DFT results

crystal  system  method  remark  Gibbs energy of the intermediate relative to the separated reactants (with the bond whole and a new group other than water on the metal, 25 °C) [kJ/mol]  Gibbs energy of the product complex relative to the separated reactants (25 °C) [kJ/mol]
aqueous Al(OH)2(H2O)-OAl(OH)2(H2O) + Cl⁻ reaction (Al–O cleavage, Al2O3 cluster model)  explicit solvation by 3 further H2O, 1 mol dm⁻³ etchant, mechanism in which the metal first coordinates the new ligand  r2SCAN-D4/SMD//B3LYP-D4  this method missed its lab check; includes the metal's uptake of water; the metal may hold too few waters; forms with a further bridge, which can be much lower, were left out  -5.2  3.0